| Formula | Space group | Method | Theoretical density [g/cm3] | Atomisation energy per atom [eV per atom] | DOS at the Fermi level [per eV per atom] |
|---|---|---|---|---|---|
| rhombohedral U-Re-Os compound U2Re2Os | R-3m | r2SCAN | 19.19 | 6.86 | 1.25 |